Calculated properties

With mBEEF, we obtain for LiRuO3 (space group R-3c) (remark: doubtful: it includes the strain energy of another functional's geometry) an E<sub>form</sub> of -1.45 eV/atom.

With LDA, we obtain for Heusler Co<sub>2</sub>MnGa (space group Fm-3m, #225) a mean density of states in a window of roughly ±0.2 eV centred on E<sub>F</sub> of 0.533 states/eV per atom, a mean Fermi velocity ⟨v<sub>F</sub>⟩ of 1.981 10⁵ m/s, a spin polarisation in the vicinity of the Fermi level of 83.05 %, a highest spin magnetic moment among all atomic sites of 2.506 μ_B and an E − E(P4/mmm, form 1) of -68.46 meV atom⁻¹. Measurements on Co2MnGa (Fm-3m) find an ordered moment of 3 μB (L21, for Mn).

Calculations on BaPt3Cu2 (space group P6/mmm) (-1.2% uniaxial strain along [0001]) with GGA-PBEsol yield a calculated bandgap energy of 0.00 eV.

With WC, we obtain for Ti5Pt (space group Cmmm) a calculated bandgap energy of 0.00 eV.